Computed values

Fe$_{2}$Ga$_{3}$Al$_{5}$ [P4/mmm] | DFT-r2SCAN | D$_{calc}$: 4.78 g cm⁻³ | energy relative to competing phases: 147 meV/atom | E$_{coh}$: 3.60 eV atom⁻¹ | N(E$_{F}$): 0.25 per eV per atom
BiB2Se6 [P-1] | r²SCAN+rVV10 | D$_{calc}$: 4.72 g cm⁻³ | energy relative to competing phases: 38 meV/atom | E$_{coh}$: 3.68 eV atom⁻¹
MnCoAsF [Pmm2] | r²SCAN+rVV10 | D$_{calc}$: 6.34 g cm⁻³ | energy relative to competing phases: 86 meV/atom | E$_{coh}$: 4.29 eV atom⁻¹ | N(E$_{F}$): 0.29 per eV per atom
Ba$_{3}$Sr$_{6}$La$_{6}$Al$_{6}$Re$_{4}$O$_{35}$ [Immm] | DFT-r2SCAN | D$_{calc}$: 7.02 g cm⁻³ | energy relative to competing phases: 46 meV/atom | E$_{coh}$: 6.26 eV atom⁻¹
Zr3Mo2Co2Si2 [Pnma] | DFT-r2SCAN | D$_{calc}$: 7.41 g cm⁻³ | energy relative to competing phases: 125 meV/atom | E$_{coh}$: 5.71 eV atom⁻¹ | N(E$_{F}$): 0.84 per eV per atom
Zn$_{2}$WO$_{5}$ [Cmcm] | DFT-r2SCAN | D$_{calc}$: 6.69 g cm⁻³ | energy relative to competing phases: 90 meV/atom | E$_{coh}$: 5.06 eV atom⁻¹
Ga$_{3}$N$_{2}$ [P3m1] | DFT-r2SCAN | D$_{calc}$: 6.09 g cm⁻³ | energy relative to competing phases: 40 meV/atom | E$_{coh}$: 4.10 eV atom⁻¹ | N(E$_{F}$): 0.07 per eV per atom
LiNbFe2P2 [P4/nmm] | DFT-r2SCAN | D$_{calc}$: 5.62 g cm⁻³ | E$_{coh}$: 4.67 eV atom⁻¹ | N(E$_{F}$): 0.312 per eV per atom